monoclinic Ga2O3, substitutional selenium impurity at the oxygen site (SeO), charge +3, spin 1/2, on the O site with 3 Ga at a mean 1.91 Å, about C1 symmetry, nucleus: Ga with 5 O at 1.88 to 2.02 Å and 1 Se at 2.89 Å, 2.89 Å from the atom with the most spin by r2SCAN on HSE06 geometries (remark: this charge is never the stable one) -> quadrupole coupling eQVzz/h of ⁶⁹Ga 18.7 MHz, net spin on the atom (in its Voronoi cell) 0.004 electrons
wurtzite GaN (space group P6_3mc), lithium–silicon complex (LiGa–SiGa), charge +1, spin 1, about C1 symmetry, nucleus: Ga with 4 N at 1.93 to 1.98 Å, 1.94 Å from the atom with the most spin by r2SCAN on HSE06 geometries -> quadrupole coupling eQVzz/h of ⁶⁹Ga -10.9 MHz, net spin on the atom (in its Voronoi cell) -0.006 electrons